According to ωB97M-V/SMD//B3LYP-D4 with no outer waters, [Co(NH3)(OH)(H2O)4]2+ in water (S = 0 state in an octahedral environment) has a HOMO energy of -10.643 eV, a LUMO energy (may be a diffuse state) of -0.431 eV, a continuum solvation energy of -970.3 kJ/mol and a dipole moment (about the center of mass) of 6.80 D.

According to ωB97M-V/SMD//B3LYP-D4 with no outer waters, [Ga(C3H4N2)(OH)(H2O)4]2+ in water (octahedral, singlet, ligand bound by 1 ring N, protonated at ring N; ligand, in any protonation state: pyrazole) has a HOMO energy of -10.127 eV, a LUMO energy (may be a diffuse state) of 0.280 eV, a continuum solvation energy of -893.7 kJ/mol and a dipole moment (about the center of mass) of 10.64 D.

According to ωB97M-V/SMD//B3LYP-D4 with no outer waters, aqueous [TaO(OH)5]²⁻ (octahedral, singlet) has a HOMO energy of -9.617 eV, a LUMO energy (may be a diffuse state) of 0.938 eV, a continuum solvation energy of -938.2 kJ/mol and a dipole moment (about the center of mass) of 7.59 D.

According to ωB97M-V/SMD//B3LYP-D4 with no outer waters, [Zn(C5H5N)(H2O)5]2+ in water (octahedral, singlet, ligand bound by 1 ring N; ligand, in any protonation state: pyridine) has a HOMO energy of -10.030 eV, a LUMO energy (may be a diffuse state) of 0.318 eV, a continuum solvation energy of -828.5 kJ/mol and a dipole moment (about the center of mass) of 11.33 D.

According to ωB97M-V/SMD//B3LYP-D4 with no outer waters, [Sn(HO2)(OH)5]2− in water (octahedral, singlet, ligand bound by 1 O, protonated at O; ligand, in any protonation state: peroxide) has a HOMO energy of -8.775 eV, a LUMO energy (may be a diffuse state) of 0.635 eV, a continuum solvation energy of -898.4 kJ/mol and a dipole moment (about the center of mass) of 6.50 D.

According to ωB97M-V/SMD//B3LYP-D4 with no outer waters, [Hf(C4H3O6)(OH)2(H2O)]⁻(aq) (distorted octahedral, singlet, ligand bound by 1 alcohol O and 2 carboxyl O, protonated at alcohol O; ligand, in any protonation state: L-tartrate) has a HOMO energy of -9.448 eV, a LUMO energy (may be a diffuse state) of 0.733 eV, a continuum solvation energy of -344.6 kJ/mol and a dipole moment (about the center of mass) of 13.00 D.

According to ωB97M-V/SMD//B3LYP-D4 with no outer waters, [Y(C3H2O4)(H2O)5]+ (solvent: water) (capped trigonal prismatic, singlet, ligand bound by 2 carboxyl O; ligand, in any protonation state: malonate) has a HOMO energy of -9.903 eV, a LUMO energy (may be a diffuse state) of 0.400 eV, a continuum solvation energy of -583.7 kJ/mol and a dipole moment (about the center of mass) of 29.43 D.

According to ωB97M-V/SMD//B3LYP-D4 with no outer waters, [In(C6H4O2)(H2O)4]+ (solvent: water) (octahedral, singlet, ligand bound by 2 phenolic O; ligand, in any protonation state: catecholate) has a HOMO energy of -7.536 eV, a LUMO energy (may be a diffuse state) of 0.086 eV, a continuum solvation energy of -461.4 kJ/mol and a dipole moment (about the center of mass) of 21.34 D.

According to ωB97M-V/SMD//B3LYP-D4 with no outer waters, [TiF(H2O)5]2+ in water (spin-1/2 octahedral complex) has a HOMO energy of -9.443 eV, a LUMO energy (may be a diffuse state) of 0.315 eV, a continuum solvation energy of -1026.8 kJ/mol and a dipole moment (about the center of mass) of 13.45 D.

According to ωB97M-V/SMD//B3LYP-D4 with no outer waters, [GeF3(OH)3]2− in water (S = 0 state in an octahedral environment) has a HOMO energy of -10.192 eV, a LUMO energy (may be a diffuse state) of 0.874 eV, a continuum solvation energy of -917.7 kJ/mol and a dipole moment (about the center of mass) of 3.84 D.

According to ωB97M-V/SMD//B3LYP-D4 with no outer waters, [SbOCl(OH)4]2− in water (S = 0 state in an octahedral environment) has a HOMO energy of -9.387 eV, a LUMO energy (may be a diffuse state) of 0.383 eV, a continuum solvation energy of -885.4 kJ/mol and a dipole moment (about the center of mass) of 0.20 D.

According to ωB97M-V/SMD//B3LYP-D4 with no outer waters, [CrCl(OH)3(H2O)2]⁻(aq) (octahedrally coordinated, quartet spin state) has a HOMO energy of -9.090 eV, a LUMO energy (may be a diffuse state) of 0.658 eV, a continuum solvation energy of -375.0 kJ/mol and a dipole moment (about the center of mass) of 10.96 D.